Q: What does r2SCAN meta-GGA give for hexagonal Mn1 Pt1 Zn1 (space group P-62m)?
A: The 3d orbital population per Mn atom (occupied states) is 5.5, the manganese 3d band centre (filled states only, Fermi level at zero) is -3.31 eV, the 5d orbital population per Pt atom (occupied states) is 9.2, the platinum 5d band centre (filled states only, Fermi level at zero) is -3.71 eV, the 3d orbital population per Zn atom (occupied states) is 10 and the zinc 3d band centre (filled states only, Fermi level at zero) is -7.45 eV.

Task: estimate the r2SCAN+rVV10 result for cubic Br6 Cs2 Li1 Np1 (space group Fm-3m).
Answer: shortest Li–Br bond length 2.70 Å, shortest Np–Br bond length 2.86 Å and shortest Cs–Br bond length 3.93 Å

Task: estimate the HSE06 hybrid DFT result for monoclinic H1 O12 P4 Tb1 (space group P21/c) (remark: 4f levels left out).
Answer: calculated band gap Eg 7.71 eV

Q: What does r2SCAN meta-GGA give for monoclinic Ir2 Y5 (space group C2/c)?
A: The calculated Eg (with SOC) is 0.00 eV.

Task: estimate the r2SCAN meta-GGA result for hexagonal Al9 Ni3 Si1 (space group P63/mmc).
Answer: G 53.5 GPa, E 141 GPa, Poisson's ratio 0.31, ρ 4.13 g/cm³, modulus of hydrostatic compression 125 GPa and AU 0.38

Task: estimate the r2SCAN+rVV10 result for tetragonal Ac1 Eu1 S2 (space group P4/mmm).
Answer: maximum ρλ over the transport axes 27.3 ×10⁻¹⁶ Ω m²

Q: What does r2SCAN+U give for RbSrTiF6 (space group Imma)?
A: The net spin moment is 0.11 Bohr magnetons per atom.

Q: What does r2SCAN meta-GGA give for tetragonal Al6 Co1 Sr1 (space group P4/mmm)?
A: The G is 50.5 GPa, the E is 125 GPa, the Poisson's ratio is 0.24, the ρ is 3.39 g/cm³, the modulus of hydrostatic compression is 78.6 GPa and the AU is 0.03.

Task: estimate the r2SCAN + spin-orbit coupling result for orthorhombic O4 Sr1 Tl1 V1 (space group P212121).
Answer: r2SCAN+SOC band gap 3.37 eV

Task: estimate the r2SCAN meta-GGA result for orthorhombic Ge1 Pd2 (space group Pnma).
Answer: single-crystal elastic constant C11 187 GPa, single-crystal elastic constant C12 159 GPa, single-crystal elastic constant C13 125 GPa, single-crystal elastic constant C22 180 GPa, single-crystal elastic constant C23 147 GPa and single-crystal elastic constant C33 242 GPa

Q: What does r2SCAN meta-GGA give for tetragonal Co1 Sb2 Ti5 (space group I4/mcm)?
A: The maximum ρλ over the transport axes is 26.7 ×10⁻¹⁶ Ω m² and the current spin polarization is 7 %.

Task: estimate the r2SCAN+rVV10 result for Rb2CuTaS4 (space group Fddd).
Answer: single-crystal elastic constant C44 5.5 GPa, single-crystal elastic constant C55 5.2 GPa and single-crystal elastic constant C66 17.2 GPa